We ran DFT-r2SCAN on LiSCN (Pnma) and found that its 2p-projected electron count per C site in the occupied bands is 2.1, its barycentre of the filled part of the C 2p band referenced to the valence band edge Ev is -4.62 eV, its 2p-projected electron count per N site in the occupied bands is 3.8, its barycentre of the filled part of the N 2p band referenced to the valence band edge Ev is -4.01 eV, its 3p-projected electron count per S site in the occupied bands is 4.3 and its barycentre of the filled part of the S 3p band referenced to the valence band edge Ev is -2.51 eV.
When BaAg2GeSeS3 (Cm, no. 8) is calculated with r²SCAN+rVV10, the Vzz(Ag) is 11.4 ×10²¹ V/m², the asymmetry parameter of the electric field gradient at Ag is 0.04, the Vzz(Ba) is -2.30 ×10²¹ V/m², the asymmetry parameter of the electric field gradient at Ba is 0.13, the magnitude of CQ(Ba) is 13.1 MHz and the highest ν_NQR(Ba) is 6.57 MHz.
We ran r²SCAN+U on MgUF6 (Fm-3m, no. 225) and found that its energy above the hull (EAH) is 53 meV/atom and its density ρ is 4.31 g/cm³.
When Cu3TaTeS3 (R3m, no. 160) is calculated with DFT-r2SCAN, the stiffness coefficient c11 is 72.9 GPa, the stiffness coefficient c12 is 20.4 GPa, the stiffness coefficient c13 is 29.5 GPa, the stiffness coefficient c33 is 74.0 GPa, the stiffness coefficient c44 is 33.3 GPa and the stiffness coefficient c14 is 4.8 GPa.